Relaxed structures from a DFT study of Ca on Al's site next to Zr on Al's site in Al2O3 (R-3c)

They can include metastable forms and reference structures, such as a clean host or a free molecule. Learned potentials proposed many of the starting structures, and made any amorphous part.

A periodic cell (Al74CaO114Zr, charge +1, net moment 1 μB), relaxed in HSE06:
190
Lattice="4.7529 10.9763 -4.3267 7.1293 -9.6043 -4.3267 -11.8822 -1.372 -4.3267" pbc="T T T"
O -0.733 -1.493 -11.914
O 1.653 0.112 -11.897
O -0.902 1.372 -11.88
Al 0.002 -0.034 -11.071
Al -0.002 -2.767 -10.589
Al -2.384 1.362 -10.589
Al 2.395 1.36 -10.588
O 0.709 -1.288 -9.789
O 5.505 1.258 -9.786
O 0.894 4.135 -9.803
O -1.646 -5.372 -9.725
O -3.829 -4.116 -9.743
O 0.919 -4.134 -9.743
O -1.65 -2.862 -9.743
O 3.103 -2.869 -9.747
O -4.019 -1.262 -9.749
O 5.493 -1.261 -9.74
O -1.454 -0.004 -9.74
O 3.291 0.008 -9.699
O 0.769 1.245 -9.692
O -4.009 1.262 -9.727
O 3.061 2.834 -9.652
O -1.664 2.867 -9.742
O -3.838 4.109 -9.745
O -1.654 5.372 -9.729
Al -0.033 2.715 -9.021
Al -4.76 -5.477 -8.9
Al -0.003 -5.488 -8.888
Al -2.393 -1.39 -8.906
Al 2.347 -1.42 -8.905
Al 7.149 -1.365 -8.896
Al -4.756 2.734 -8.895
Al 4.806 2.733 -8.896
Al -2.371 6.864 -8.886
Al -2.435 4.128 -8.466
Al 2.382 4.244 -8.474
Al -4.755 -8.227 -8.403
Al 2.37 -4.153 -8.41
Al -2.377 -4.118 -8.419
Al -0.056 -0.063 -8.426
Al -4.744 0.003 -8.417
Al 4.803 -0.028 -8.425
Al 9.509 0.002 -8.419
Al -4.757 8.225 -8.398
O -0.926 -9.604 -7.562
O -3.104 -8.353 -7.566
O -0.744 -6.768 -7.558
O -5.491 -6.745 -7.576
O -3.307 -5.478 -7.59
O 1.443 -5.515 -7.573
O -5.492 -4.232 -7.572
O -0.734 -4.243 -7.573
O 4.022 -4.232 -7.571
O 1.651 -2.736 -7.558
O -3.116 -2.645 -7.583
O 6.404 -2.633 -7.577
O -5.639 -1.398 -7.581
O -0.963 -1.407 -7.582
O 3.834 -1.387 -7.589
O 8.6 -1.37 -7.58
O 1.511 -0.383 -7.619
O -3.107 -0.116 -7.584
O 6.444 -0.128 -7.582
O -5.458 1.496 -7.565
O -0.733 1.503 -7.595
O 4.329 1.497 -7.608
O 8.79 1.488 -7.574
O -3.28 2.756 -7.577
O 6.288 2.806 -7.552
O 1.131 3.132 -7.632
O -5.466 4.004 -7.57
O 4.002 4.015 -7.585
O 8.8 4.009 -7.578
O -7.849 5.598 -7.573
O -3.094 5.594 -7.572
O 1.646 5.665 -7.581
O -5.668 6.848 -7.575
O -0.921 6.873 -7.566
O -3.106 8.126 -7.566
O -0.758 4.075 -7.481
Ca 2.326 1.444 -7.13
Al -7.133 -6.852 -6.759
Al -2.404 -6.85 -6.76
Al 2.37 -6.868 -6.725
Al -4.746 -2.756 -6.735
Al -0.002 -2.76 -6.738
Al 4.752 -2.745 -6.737
Al 9.515 -2.725 -6.73
Al -7.082 1.417 -6.69
Al -2.39 1.36 -6.744
Al 7.136 1.376 -6.741
Al -4.753 5.488 -6.724
Al 4.751 5.493 -6.735
Al 0.034 5.569 -6.681
Al -2.357 9.61 -6.731
Al 2.387 -9.598 -6.263
Al -4.769 -5.469 -6.273
Al 0 -5.493 -6.253
Al -2.396 -1.384 -6.27
Al 2.366 -1.41 -6.272
Al 7.149 -1.378 -6.266
Al 4.796 2.754 -6.262
Al 7.121 6.848 -6.254
Al 2.397 6.9 -6.265
Al 4.733 -5.48 -6.241
Al -7.093 -1.379 -6.231
Al -9.517 2.777 -6.222
Al -4.738 2.754 -6.246
Al -0.084 2.768 -6.174
Al -2.38 6.867 -6.245
O 3.111 -8.114 -5.414
O 0.918 -6.86 -5.411
O 5.666 -6.857 -5.397
O -1.666 -5.577 -5.428
O 3.096 -5.596 -5.403
O 7.846 -5.593 -5.382
O -8.774 -4.016 -5.399
O -4.032 -3.999 -5.417
O 0.714 -4.017 -5.399
O 5.475 -4.01 -5.408
O -6.206 -2.751 -5.403
O 3.299 -2.758 -5.405
O -1.463 -2.739 -5.421
O -8.775 -1.479 -5.422
O -4.031 -1.484 -5.417
O 0.713 -1.502 -5.396
O 5.511 -1.515 -5.419
O 3.188 0.01 -5.411
O -6.392 0.116 -5.385
O -1.693 0.109 -5.425
O -8.591 1.369 -5.418
O -3.838 1.377 -5.413
O 0.763 1.367 -5.392
O 5.702 1.374 -5.393
O -6.396 2.636 -5.4
O -1.695 2.647 -5.392
O 3.147 2.78 -5.405
O -4.024 4.228 -5.404
O 5.487 4.241 -5.406
O 0.717 4.257 -5.375
O -1.455 5.501 -5.4
O 3.309 5.539 -5.415
O 0.746 6.769 -5.408
O 5.486 6.75 -5.407
O 3.11 8.359 -5.415
O 0.928 9.611 -5.416
Al 4.747 -8.232 -4.567
Al -2.386 -4.068 -4.578
Al 2.364 -4.115 -4.569
Al -0.1 -0.051 -4.577
Al 4.841 -0.056 -4.588
Al -9.507 -0.003 -4.566
Al -4.747 0.001 -4.568
Al 2.389 4.231 -4.566
Al 4.752 8.226 -4.566
Al -2.391 4.136 -4.545
Al 2.399 -6.838 -4.086
Al 0.002 -2.75 -4.089
Al 4.742 -2.756 -4.091
Al -4.757 -2.734 -4.094
Al -7.123 1.366 -4.069
Al -2.401 1.387 -4.079
Zr 2.386 1.37 -4.077
Al -0.007 5.493 -4.057
Al 4.774 5.496 -4.084
O -0.921 -4.108 -3.253
O -3.11 -2.833 -3.255
O -5.475 -1.261 -3.258
O -0.771 -1.275 -3.253
O 1.647 -5.372 -3.245
O 3.826 -4.117 -3.243
O 1.648 -2.869 -3.238
O 4.036 -1.261 -3.23
O 1.375 -0.127 -3.199
O -3.303 0.009 -3.248
O -5.475 1.264 -3.248
O -0.748 1.254 -3.227
O 4.183 1.267 -3.2
O -3.114 2.863 -3.234
O 1.573 2.988 -3.195
O -0.94 4.124 -3.233
O 3.833 4.135 -3.224
O 1.655 5.423 -3.243
Al -2.396 -1.363 -2.405
Al 2.391 -1.428 -2.366
Al -0.059 2.759 -2.364
Al -0.024 -0.026 -1.901
O 0.922 -1.383 -1.058
O -1.655 -0.107 -1.074
O 0.729 1.479 -1.093

A periodic cell (Al74CaO114Zr), relaxed in HSE06:
190
Lattice="4.7529 10.9763 -4.3267 7.1293 -9.6043 -4.3267 -11.8822 -1.372 -4.3267" pbc="T T T"
O -0.735 -1.489 -11.913
O 1.651 0.116 -11.894
O -0.903 1.37 -11.891
Al 0.002 -0.019 -11.06
Al -0.005 -2.762 -10.591
Al -2.369 1.377 -10.575
Al 2.376 1.372 -10.569
O 0.708 -1.288 -9.792
O 5.514 1.257 -9.792
O 0.907 4.146 -9.792
O -1.645 -5.372 -9.729
O -3.827 -4.119 -9.744
O 0.916 -4.133 -9.743
O -1.65 -2.864 -9.744
O 3.098 -2.866 -9.741
O -4.016 -1.266 -9.748
O 5.489 -1.26 -9.742
O -1.459 -0.008 -9.742
O 3.287 0.014 -9.69
O -4.005 1.26 -9.723
O 0.745 1.262 -9.691
O 3.097 2.84 -9.69
O -1.655 2.866 -9.741
O -3.834 4.114 -9.731
O -1.661 5.389 -9.743
Al -4.756 -5.479 -8.894
Al -0.001 -5.49 -8.887
Al -2.389 -1.389 -8.903
Al 2.341 -1.42 -8.905
Al 7.15 -1.375 -8.903
Al -4.745 2.739 -8.89
Al 4.812 2.737 -8.904
Al -0.024 2.798 -8.905
Al -2.377 6.862 -8.887
Al -4.751 -8.223 -8.395
Al 2.378 -4.158 -8.411
Al -2.377 -4.121 -8.419
Al -4.742 0.004 -8.415
Al -0.055 -0.038 -8.43
Al 4.813 -0.029 -8.43
Al 9.51 0.002 -8.419
Al -2.413 4.136 -8.411
Al 2.371 4.183 -8.43
Al -4.762 8.229 -8.395
O -0.926 -9.605 -7.567
O -3.102 -8.348 -7.567
O -0.738 -6.763 -7.564
O -5.487 -6.742 -7.575
O -3.299 -5.479 -7.586
O 1.448 -5.517 -7.574
O -5.486 -4.231 -7.575
O -0.732 -4.244 -7.573
O 4.026 -4.234 -7.57
O 1.654 -2.751 -7.551
O -3.115 -2.647 -7.583
O 6.406 -2.633 -7.578
O -5.637 -1.399 -7.58
O -0.963 -1.406 -7.584
O 3.835 -1.383 -7.584
O 8.603 -1.374 -7.583
O 1.495 -0.412 -7.617
O -3.107 -0.116 -7.578
O 6.452 -0.131 -7.584
O -5.466 1.491 -7.564
O -0.739 1.487 -7.584
O 4.362 1.501 -7.617
O 8.794 1.488 -7.573
O -3.304 2.746 -7.57
O 6.308 2.808 -7.551
O 1.272 3.027 -7.617
O -5.474 4.005 -7.566
O 4.033 4.013 -7.584
O 8.807 4.013 -7.574
O -0.833 4.059 -7.551
O -7.852 5.597 -7.575
O -3.126 5.62 -7.574
O 1.64 5.653 -7.584
O -5.677 6.851 -7.575
O -0.933 6.872 -7.573
O -3.112 8.137 -7.564
Ca 2.376 1.372 -7.098
Al -7.123 -6.856 -6.726
Al -2.394 -6.852 -6.733
Al 2.377 -6.868 -6.726
Al -4.745 -2.759 -6.733
Al -0.004 -2.761 -6.74
Al 4.757 -2.747 -6.737
Al 9.514 -2.73 -6.733
Al -7.086 1.413 -6.692
Al -2.382 1.37 -6.737
Al 7.145 1.377 -6.74
Al -4.76 5.492 -6.726
Al -0.012 5.5 -6.74
Al 4.753 5.494 -6.737
Al -2.361 9.615 -6.734
Al 2.394 -9.599 -6.265
Al -4.766 -5.475 -6.265
Al -2.394 -1.387 -6.269
Al 2.363 -1.429 -6.267
Al 7.151 -1.38 -6.269
Al -0.043 2.784 -6.267
Al 4.809 2.761 -6.267
Al 2.372 6.883 -6.269
Al 0 -5.497 -6.248
Al 4.739 -5.479 -6.249
Al -7.096 -1.38 -6.228
Al -9.516 2.777 -6.228
Al -4.738 2.751 -6.248
Al 7.127 6.844 -6.248
Al -2.385 6.864 -6.248
O 3.121 -8.116 -5.416
O 0.933 -6.86 -5.414
O 5.669 -6.855 -5.399
O -1.654 -5.592 -5.415
O 3.104 -5.597 -5.404
O 7.849 -5.592 -5.383
O -8.78 -4.011 -5.399
O -4.032 -3.999 -5.417
O 0.717 -4.022 -5.396
O 5.479 -4.011 -5.408
O 3.303 -2.766 -5.402
O -6.206 -2.749 -5.402
O -1.465 -2.749 -5.421
O -8.778 -1.478 -5.42
O -4.03 -1.487 -5.417
O 0.71 -1.511 -5.393
O 5.514 -1.517 -5.418
O 3.19 -0.018 -5.387
O -6.391 0.114 -5.383
O -1.694 0.099 -5.418
O -8.59 1.369 -5.42
O -3.837 1.376 -5.408
O 0.766 1.362 -5.388
O 5.706 1.371 -5.393
O -6.395 2.634 -5.399
O -1.671 2.638 -5.402
O 3.173 2.771 -5.388
O -4.023 4.227 -5.404
O 5.497 4.244 -5.402
O 0.713 4.256 -5.393
O -1.466 5.506 -5.396
O 3.309 5.533 -5.418
O 0.728 6.759 -5.421
O 5.486 6.751 -5.408
O 3.104 8.349 -5.417
O 0.929 9.607 -5.417
Al 4.755 -8.233 -4.56
Al -2.384 -4.097 -4.577
Al 2.368 -4.12 -4.563
Al 4.843 -0.059 -4.58
Al -9.506 0 -4.556
Al -4.744 -0.002 -4.567
Al -0.097 -0.049 -4.58
Al -2.376 4.126 -4.563
Al 2.382 4.224 -4.58
Al 4.747 8.225 -4.567
Al 2.412 -6.838 -4.084
Al -0.002 -2.756 -4.089
Al 4.746 -2.763 -4.086
Al -4.757 -2.742 -4.092
Al -7.122 1.366 -4.068
Al -2.39 1.388 -4.086
Zr 2.376 1.372 -4.082
Al -0.01 5.496 -4.089
Al 4.773 5.492 -4.086
O -0.923 -4.112 -3.251
O -3.111 -2.839 -3.256
O -5.472 -1.264 -3.259
O -0.77 -1.279 -3.253
O 1.653 5.422 -3.253
O 1.653 -5.372 -3.244
O 3.829 -4.122 -3.239
O 1.648 -2.872 -3.237
O 4.042 -1.271 -3.222
O 1.377 -0.133 -3.195
O -3.298 0.006 -3.249
O -5.472 1.263 -3.248
O -0.745 1.25 -3.222
O 4.179 1.258 -3.195
O -3.108 2.861 -3.239
O 1.573 2.99 -3.195
O -0.935 4.125 -3.237
O 3.832 4.136 -3.222
Al -2.393 -1.372 -2.406
Al 2.39 -1.431 -2.365
Al -0.058 2.761 -2.365
Al -0.024 -0.025 -1.901
O 0.918 -1.383 -1.056
O -1.654 -0.111 -1.075
O 0.732 1.48 -1.093

A periodic cell (Al74CaO114Zr, charge -1, net moment 1 μB), relaxed in HSE06:
190
Lattice="4.7529 10.9763 -4.3267 7.1293 -9.6043 -4.3267 -11.8822 -1.372 -4.3267" pbc="T T T"
O -0.736 -1.487 -11.908
O 1.65 0.116 -11.901
O -0.907 1.372 -11.895
Al 0.004 -0.014 -11.06
Al -0.001 -2.758 -10.59
Al -2.368 1.375 -10.576
Al 2.376 1.372 -10.576
O -4.008 -1.265 -9.75
O 0.712 -1.286 -9.79
O 5.51 1.26 -9.79
O 0.906 4.142 -9.79
O -1.648 -5.369 -9.726
O -3.825 -4.113 -9.737
O 0.916 -4.132 -9.741
O -1.647 -2.861 -9.742
O 3.097 -2.865 -9.743
O 5.489 -1.258 -9.743
O -1.457 -0.009 -9.743
O 3.293 0.008 -9.712
O -4 1.262 -9.723
O 0.737 1.26 -9.712
O 3.099 2.848 -9.712
O -1.654 2.867 -9.743
O -3.831 4.116 -9.731
O -1.66 5.389 -9.741
Al -4.755 -5.477 -8.891
Al -0.002 -5.494 -8.89
Al -2.384 -1.384 -8.9
Al 2.349 -1.409 -8.904
Al 7.143 -1.372 -8.9
Al -4.74 2.74 -8.889
Al 4.798 2.739 -8.904
Al -0.018 2.786 -8.904
Al -2.381 6.864 -8.89
Al -4.75 -8.222 -8.403
Al 2.376 -4.153 -8.411
Al -2.374 -4.122 -8.418
Al -4.744 0 -8.416
Al -0.039 -0.029 -8.427
Al 4.797 -0.019 -8.427
Al 9.509 0.005 -8.418
Al -2.408 4.135 -8.411
Al 2.37 4.164 -8.427
Al -4.764 8.23 -8.403
O -0.926 -9.606 -7.574
O -3.101 -8.347 -7.574
O -0.735 -6.761 -7.568
O -5.487 -6.744 -7.571
O -3.296 -5.479 -7.581
O 1.449 -5.515 -7.574
O -5.483 -4.238 -7.571
O -0.729 -4.242 -7.573
O 4.023 -4.234 -7.571
O 1.653 -2.744 -7.553
O -3.106 -2.649 -7.579
O 6.408 -2.632 -7.577
O -5.609 -1.417 -7.584
O -0.957 -1.4 -7.584
O 3.842 -1.396 -7.597
O 8.6 -1.365 -7.579
O 1.521 -0.387 -7.625
O -3.107 -0.117 -7.577
O 6.443 -0.128 -7.584
O -5.458 1.495 -7.566
O -0.753 1.487 -7.597
O 4.327 1.51 -7.625
O 8.791 1.49 -7.573
O -3.302 2.748 -7.571
O 6.302 2.804 -7.553
O 1.281 2.992 -7.625
O -5.471 4.009 -7.565
O 4.04 4.025 -7.597
O 8.804 4.013 -7.574
O -0.827 4.056 -7.553
O -7.848 5.603 -7.572
O -3.124 5.618 -7.574
O 1.642 5.644 -7.584
O -5.675 6.852 -7.571
O -0.933 6.869 -7.574
O -3.111 8.133 -7.568
Ca 2.376 1.372 -6.908
Al -7.122 -6.858 -6.725
Al -2.391 -6.857 -6.734
Al 2.375 -6.868 -6.725
Al -4.738 -2.765 -6.731
Al -0.002 -2.758 -6.738
Al 4.76 -2.748 -6.734
Al 9.516 -2.721 -6.731
Al -7.09 1.399 -6.705
Al -2.384 1.367 -6.734
Al 7.142 1.377 -6.738
Al -4.759 5.493 -6.725
Al -0.011 5.497 -6.738
Al 4.752 5.497 -6.734
Al -2.367 9.615 -6.734
Al 2.388 -9.598 -6.263
Al -4.765 -5.481 -6.263
Al -2.392 -1.387 -6.264
Al 2.372 -1.435 -6.262
Al 7.15 -1.377 -6.264
Al -0.052 2.779 -6.262
Al 4.809 2.772 -6.262
Al 2.37 6.881 -6.264
Al -0.002 -5.498 -6.25
Al 4.741 -5.48 -6.249
Al -7.096 -1.376 -6.236
Al -4.74 2.75 -6.249
Al -9.519 2.775 -6.236
Al 7.128 6.846 -6.249
Al -2.384 6.866 -6.25
O 3.12 -8.117 -5.415
O 0.933 -6.862 -5.416
O 5.668 -6.85 -5.399
O -1.655 -5.594 -5.416
O 3.103 -5.601 -5.404
O 7.848 -5.583 -5.373
O -8.784 -4.014 -5.399
O -4.031 -4.004 -5.415
O 0.716 -4.027 -5.397
O 5.483 -4.014 -5.407
O -1.469 -2.757 -5.424
O 3.307 -2.787 -5.407
O -6.203 -2.749 -5.399
O -8.778 -1.488 -5.419
O -4.027 -1.491 -5.411
O 0.703 -1.52 -5.405
O 5.523 -1.524 -5.411
O 3.225 -0.097 -5.373
O -6.383 0.111 -5.373
O -1.705 0.095 -5.411
O -8.582 1.374 -5.419
O -3.841 1.375 -5.407
O 0.68 1.372 -5.373
O 5.717 1.369 -5.405
O -6.39 2.632 -5.399
O -1.691 2.646 -5.407
O 3.224 2.841 -5.374
O -4.026 4.229 -5.404
O 0.708 4.267 -5.405
O 5.513 4.257 -5.407
O -1.47 5.509 -5.397
O 3.311 5.545 -5.411
O 0.723 6.766 -5.424
O 5.487 6.755 -5.407
O 3.098 8.349 -5.411
O 0.924 9.609 -5.415
Al 4.758 -8.231 -4.563
Al -2.384 -4.104 -4.573
Al 2.366 -4.125 -4.562
Al 4.84 -0.056 -4.567
Al -9.506 0 -4.585
Al -4.743 -0.004 -4.564
Al -0.092 -0.048 -4.567
Al -2.38 4.129 -4.562
Al 2.381 4.219 -4.567
Al 4.744 8.225 -4.564
Al 2.408 -6.842 -4.085
Al -0.005 -2.753 -4.089
Al 4.746 -2.762 -4.085
Al -4.76 -2.744 -4.091
Al -7.123 1.364 -4.076
Al -2.389 1.387 -4.085
Zr 2.377 1.372 -4.073
Al -0.005 5.496 -4.089
Al 4.772 5.491 -4.085
O -0.925 -4.111 -3.251
O -3.118 -2.846 -3.252
O -5.474 -1.266 -3.254
O -0.799 -1.294 -3.258
O 1.655 5.455 -3.258
O 1.654 -5.375 -3.244
O 3.831 -4.127 -3.238
O 1.647 -2.882 -3.239
O 4.051 -1.289 -3.203
O 1.324 -0.186 -3.205
O -3.306 0.007 -3.245
O 4.252 1.24 -3.205
O -5.474 1.264 -3.244
O -0.765 1.252 -3.203
O -3.113 2.861 -3.238
O 1.553 3.062 -3.204
O -0.943 4.13 -3.239
O 3.843 4.152 -3.203
Al -2.402 -1.375 -2.404
Al 2.38 -1.42 -2.378
Al -0.044 2.765 -2.378
Al -0.021 -0.027 -1.909
O -1.656 -0.114 -1.072
O 0.724 1.485 -1.092
O 0.911 -1.388 -1.046

A periodic cell (Al74CaO114Zr, charge +1, net moment 1 μB), relaxed in DD-r2SCAN (32.2% exact exchange):
190
Lattice="4.7188 10.8976 -4.2966 7.0782 -9.5354 -4.2966 -11.797 -1.3622 -4.2966" pbc="T T T"
O -0.727 -1.483 -11.827
O 1.641 0.11 -11.81
O -0.893 1.361 -11.794
Al 0.002 -0.035 -10.989
Al -0.001 -2.749 -10.513
Al 2.377 1.35 -10.511
Al -2.367 1.351 -10.514
O -1.634 -5.336 -9.655
O -3.801 -4.088 -9.671
O 0.912 -4.106 -9.672
O -1.637 -2.842 -9.673
O 3.081 -2.85 -9.676
O -3.989 -1.255 -9.678
O 0.705 -1.281 -9.717
O 5.454 -1.253 -9.669
O -1.443 -0.005 -9.669
O 5.467 1.249 -9.714
O -3.978 1.253 -9.656
O -1.654 2.844 -9.673
O -3.812 4.078 -9.674
O 0.888 4.103 -9.731
O -1.642 5.332 -9.658
O 3.265 0.008 -9.625
O 0.766 1.238 -9.616
O 3.039 2.81 -9.576
Al -0.037 2.698 -8.952
Al -0.002 -5.45 -8.823
Al -4.726 -5.438 -8.834
Al -2.375 -1.381 -8.84
Al 2.331 -1.413 -8.838
Al 7.098 -1.357 -8.83
Al -4.722 2.713 -8.83
Al 4.773 2.712 -8.829
Al -2.354 6.813 -8.819
Al -2.36 -4.089 -8.358
Al -0.056 -0.063 -8.364
Al -4.709 0.001 -8.356
Al 4.77 -0.031 -8.363
Al 9.442 0.001 -8.358
Al -2.418 4.097 -8.405
Al 2.366 4.216 -8.413
Al -4.72 -8.169 -8.342
Al 2.353 -4.125 -8.349
Al -4.723 8.165 -8.337
O 1.497 -0.386 -7.56
O 1.116 3.117 -7.569
O -0.918 -9.536 -7.506
O -3.082 -8.293 -7.51
O -5.452 -6.699 -7.519
O -0.739 -6.723 -7.503
O 1.434 -5.478 -7.518
O -3.282 -5.44 -7.533
O -5.453 -4.203 -7.516
O -0.728 -4.214 -7.517
O 3.993 -4.202 -7.515
O 1.639 -2.721 -7.502
O -3.093 -2.628 -7.527
O 6.358 -2.615 -7.521
O -5.596 -1.39 -7.526
O -0.956 -1.399 -7.526
O 3.808 -1.38 -7.534
O 8.54 -1.362 -7.524
O -3.084 -0.116 -7.528
O 6.399 -0.128 -7.526
O -5.417 1.484 -7.509
O -0.728 1.489 -7.538
O 4.304 1.483 -7.549
O 8.727 1.476 -7.518
O -3.254 2.736 -7.521
O 6.245 2.786 -7.497
O -5.426 3.974 -7.515
O 3.973 3.985 -7.529
O 8.737 3.98 -7.523
O -7.793 5.556 -7.517
O -3.071 5.551 -7.516
O 1.635 5.624 -7.526
O -5.626 6.797 -7.519
O -0.913 6.822 -7.511
O -3.084 8.067 -7.509
O -0.737 4.04 -7.44
Ca 2.308 1.436 -7.094
Al -7.082 -6.805 -6.708
Al -2.386 -6.801 -6.709
Al 2.353 -6.82 -6.675
Al -4.711 -2.738 -6.685
Al -0.002 -2.742 -6.688
Al 4.719 -2.727 -6.686
Al 9.448 -2.706 -6.679
Al -2.373 1.349 -6.693
Al 7.086 1.365 -6.691
Al -4.717 5.447 -6.674
Al 4.717 5.452 -6.684
Al -2.34 9.539 -6.679
Al -7.029 1.405 -6.64
Al 0.034 5.527 -6.631
Al 2.371 -9.53 -6.217
Al 0 -5.455 -6.208
Al -4.735 -5.431 -6.227
Al 4.699 -5.442 -6.195
Al -7.041 -1.37 -6.186
Al -2.378 -1.376 -6.224
Al 2.349 -1.401 -6.226
Al 7.099 -1.369 -6.22
Al -4.703 2.733 -6.2
Al 4.763 2.733 -6.216
Al -9.448 2.756 -6.177
Al -2.362 6.816 -6.199
Al 2.38 6.849 -6.219
Al 7.07 6.797 -6.208
Al -0.084 2.745 -6.124
O 3.089 -8.058 -5.374
O 0.911 -6.812 -5.371
O 5.625 -6.809 -5.357
O 3.075 -5.556 -5.362
O -1.653 -5.538 -5.388
O -8.71 -3.989 -5.358
O -4.002 -3.973 -5.376
O 0.709 -3.991 -5.358
O 5.436 -3.983 -5.367
O -6.162 -2.733 -5.362
O -1.453 -2.721 -5.381
O 3.276 -2.739 -5.364
O -8.711 -1.468 -5.382
O -4.001 -1.475 -5.376
O 0.708 -1.494 -5.355
O 5.473 -1.506 -5.378
O 3.171 0.008 -5.376
O -1.681 0.106 -5.384
O -8.53 1.357 -5.379
O -3.811 1.366 -5.372
O 0.755 1.352 -5.356
O 5.663 1.364 -5.352
O -6.349 2.616 -5.359
O -1.683 2.628 -5.352
O 3.123 2.764 -5.37
O -3.994 4.195 -5.363
O 5.449 4.209 -5.365
O -1.445 5.46 -5.36
O 3.285 5.499 -5.374
O 0.741 6.721 -5.368
O 5.448 6.701 -5.366
O 3.089 8.297 -5.374
O 0.921 9.541 -5.375
O 7.79 -5.553 -5.341
O -6.345 0.113 -5.343
O 0.711 4.226 -5.333
Al 4.81 -0.057 -4.554
Al 4.713 -8.175 -4.531
Al 2.347 -4.086 -4.534
Al -2.368 -4.04 -4.542
Al -0.1 -0.055 -4.542
Al -9.438 -0.004 -4.529
Al -4.712 -0.001 -4.532
Al -2.373 4.107 -4.51
Al 2.37 4.201 -4.531
Al 4.718 8.165 -4.53
Al 2.383 -6.79 -4.056
Al -4.722 -2.716 -4.063
Al 0.003 -2.733 -4.058
Al 4.708 -2.737 -4.06
Al 4.741 5.455 -4.054
Al -7.071 1.354 -4.039
Al -2.383 1.376 -4.049
Zr 2.37 1.359 -4.047
Al -0.008 5.453 -4.027
O 1.635 -5.335 -3.22
O -0.913 -4.08 -3.228
O 3.8 -4.088 -3.217
O 1.636 -2.85 -3.212
O -3.088 -2.813 -3.229
O -5.435 -1.255 -3.232
O -0.767 -1.269 -3.227
O 4.007 -1.253 -3.206
O 1.363 -0.133 -3.175
O -3.278 0.008 -3.223
O -0.742 1.245 -3.203
O -5.436 1.254 -3.222
O 4.16 1.257 -3.176
O -3.092 2.841 -3.208
O 1.559 2.97 -3.171
O -0.933 4.094 -3.207
O 3.806 4.103 -3.2
O 1.643 5.385 -3.217
Al -2.378 -1.355 -2.384
Al 2.373 -1.42 -2.345
Al -0.059 2.739 -2.344
Al -0.024 -0.028 -1.885
O -1.642 -0.106 -1.064
O 0.726 1.467 -1.083
O 0.915 -1.375 -1.046
